Simulation summary

r2SCAN+rVV10 predicts that Al$_3$ZnZr$_2$ (space group No. 194) has a volume of 17 Å³/atom.
DFT (r2SCAN) gives the (101) surface of Ca2Pt2Ge (space group C2/c) a surface energy of 0.9 J/m2.
hybrid DFT (HSE06) gives MgGe$_2$O$_5$ (space group No. 55) a calculated band gap of 4.8 eV.
DFT (r2SCAN) predicts that Zr$_4$Sr$_3$BaSe$_{12}$ (space group No. 6) has a shear modulus of 27 GPa and a Young's modulus of 69 GPa.
DFT (r2SCAN) predicts that Ru$_6$Zr$_5$Mg (space group No. 71) has an energy of formation of -0.6 eV/atom.
Boltzmann equation in r2SCAN gives Ga$_5$La$_3$O$_{12}$ (space group No. 230) a mean width of the phonons, as a share of their frequency, in r2SCAN at 300 K of 1.9 %.
hybrid DFT (HSE06) gives Al$_2$MgSe$_2$S$_2$ (space group No. 166) a calculated band gap of 3.3 eV.
DFT (r2SCAN) gives the olivine-type ScLiGeO$_4$ (121) surface a surface energy of 1.2 J/m2.
Boltzmann equation in PET-MAD, on a structure that the potential relaxed and DFT didn't gives Ca2FeH6 (space group Fm-3m) (temperature: 300) a mean lattice thermal conductivity at 300 K by the Boltzmann equation in a learned potential of 28.60 W/(m K), a lattice thermal conductivity in its best direction at 300 K by the Boltzmann equation in a learned potential of 28.60 W/(m K), a lattice thermal conductivity in its worst direction at 300 K by the Boltzmann equation in a learned potential of 28.60 W/(m K), a ratio of the best direction's lattice thermal conductivity to the worst's at 300 K by the Boltzmann equation in a learned potential of 1.00, a mean lattice thermal conductivity with one isotope of each element at 300 K by the Boltzmann equation in a learned potential of 31.42 W/(m K) and a mean width of the phonons, as a share of their frequency, at 300 K by the Boltzmann equation in a learned potential of 1.50 %.
hybrid DFT (HSE06) predicts that harmunite (Fe$_2$CaO$_4$) has a calculated least direct gap of 2.88 eV. As measured, it has a band gap of 1.9 eV (orthorhombic).
DFT (r2SCAN) predicts that Ba$_3$O$_2$Cl (space group No. 164) has a phonon-limited resistivity at 300 K along the best direction in r2SCAN of 46.10 μΩ cm, a ratio of the highest to the lowest resistivity by direction in r2SCAN of 3.93, a phonon-limited resistivity at 77 K by Ziman's formula in r2SCAN of 10.07 μΩ cm, a rise of the phonon-limited resistivity with temperature at 300 K in r2SCAN of 0.362 % per K, a Drude lifetime of the electrons at 300 K in r2SCAN of 8.4 fs and a plasma energy in r2SCAN of 3.07 eV.
r2SCAN+rVV10 predicts that As2SO6 (space group P21212) has a calculated band gap of 4.9 eV.
B3LYP gives SrLiN (space group No. 131) an energy of formation of -0.6 eV/atom.
hybrid DFT (HSE06) predicts that InBaGeF (space group No. 156) has a net moment of 0.0 μB/atom.
HSE06, on the structure from r2SCAN gives ordered Ge$_{0.25}$Si$_{0.75}$O$_2$ (space group No. 154) an electronic permittivity in HSE06 of 2.45.
DFT (r2SCAN) predicts that the V$_3$N$_2$ (131) surface (space group No. 12) has a work function of 3.5 eV.
r2SCAN+rVV10 gives SnAg$_2$Ba$_2$ (space group No. 15) a bulk modulus of 40 GPa.
DFT (r2SCAN) gives the NiSrGe$_2$ (131) surface (space group No. 63) (ISPIN = 1) a surface energy of 0.9 J/m2.
r2SCAN, for the best-conducting or the mean polarisation gives Zr2Co3Ge4 (space group Cmce) (remark: above a zero of ε1 at 0.68 eV that is too damped to count) an energy of the lowest plasmon for the best-conducting or the mean polarisation of 18.98 eV.
anisotropic Eliashberg theory in r2SCAN predicts that RuSc$_2$Si$_2$ (space group No. 12) (spin-orbit: if heavy) has a superconducting temperature by anisotropic Eliashberg theory in r2SCAN, with any correction for spin-orbit coupling of 0.7 K.
HSE06+D3 gives Bi2Te (space group P-3m1) a net moment of 0.0 μB/atom.
DFT (r2SCAN) gives the (111) surface of SrGa4O7 (space group C2/c) an ionization energy of 5.9 eV.
DFT (r2SCAN) predicts that Zn$_2$PtMn (space group No. 225) has an energy of formation of -0.5 eV/atom.
DFT (r2SCAN) gives Fe$_5$Mn$_2$ (space group No. 2) a bulk modulus of 123 GPa.